At the r2SCAN + T-matrix and Boltzmann transport level, a Ta_{Si} center in 4H-silicon carbide (4H polytype, quasicubic silicon site, +1 charge state, defect density 1 × 10²⁰ cm⁻³, without phonon-electron scattering) (remark: this method missed its lab check on dopants that give free carriers) shows an average phonon-defect scattering rate at 2 THz due to the mass difference only of 3.3 ns⁻¹, an average phonon-defect scattering rate at 3 THz due to the mass difference only of 38 ns⁻¹, an average phonon-defect scattering rate at 4 THz due to the mass difference only of 550 ns⁻¹, an average phonon-defect scattering rate at 6 THz due to the mass difference only of 140 ns⁻¹, an average phonon-defect scattering rate at 8 THz due to the mass difference only of 62 ns⁻¹ and an average phonon-defect scattering rate at 12 THz due to the mass difference only of 67 ns⁻¹.